DFT results

rev-vdW-DF2 gives CH4 adsorbed on bare Ti(0001) (coverage 0.84 per nm², intact) (remark: the program warned about an electronic state) a shortest bond from adsorbate C to surface Ti of 2.62 Å.

scalar-relativistic MP2 predicts that the zirconium–barium neutral-atom pair in isolation (lowest electronic state found, classical scattering, repulsive part of the potential, vs. center-of-mass energy) (remark: not checked against measurements; less sure, as one determinant describes the pair poorly) has a diffusion cross-section Q⁽¹⁾ at E = 100 eV of 5.80 Å², a diffusion cross-section Q⁽¹⁾ at E = 300 eV of 3.63 Å², a diffusion cross-section Q⁽¹⁾ at E = 1000 eV of 1.94 Å² and a diffusion cross-section Q⁽¹⁾ at E = 3000 eV of 1.04 Å².

B2GP-PLYP-D3(BJ)//ωB97X-D3(BJ) gives gas-phase SnF4(OH2) fragmenting into SnF3(OH2) and atomic fluorine (remark: not checked against measurements) a ΔE_diss(0 K) of 4.68 eV.

B2GP-PLYP-D3(BJ)//ωB97X-D3(BJ) predicts that the loss of CO from CoCl(CO) to give CoCl in the gas phase (remark: not checked against measurements; spin-contaminated; an electronic state is unsure) has a ΔE_diss(0 K) of 2.66 eV.